First-principles data

ZrNb2Al4 (space group I4/mmm, tetragonal)
functional: PBEsol
volume: 17 Å³ per atom